Simulation summary

With RPBE ΔSCF on r2SCAN+rVV10 geometries, we obtain for a Cl atom (bonded to 3 Ru of the surface; one of 2 alike) of reacted Si(nPr)Cl3 (split into C3H7ClSi (on O and Ru) and 2 × Cl (on Ru)) on Ru(0001) surface with a 1/4 ML p(2×2) oxygen adlayer in hcp hollow sites (surface concentration Γ = 0.99 nm⁻²) (remark: its lab check passed, but had no case like this; other products may be lower) a core-level Cl 2p3/2 binding energy (from the Fermi level, calibrated to one measured line) of 198.55 eV.
Calculations on a Cl atom (in Cl3HHfInO2; bonded to Hf; accepting 2 H bonds from O) of the adsorbed product of the step In-O-H* + HfCl4 → In-O-HfCl3* + HCl (earlier: InMe3 binds at O-H and loses Me as CH4, then H2O replaces the grafted group's Me with OH, releasing CH4 (twice)) on α-cristobalite SiO2(101) surface with 4.9 single silanol groups per nm² (surface concentration Γ = 0.61 nm⁻²) with PBEsol ΔSCF on r2SCAN+rVV10 geometries (remark: its lab check passed, but had no case like this; the product may have lower forms) yield a core-level Cl 2p3/2 binding energy (from the vacuum level of the adsorbate-free surface, calibrated to one measured line) of 204.95 eV.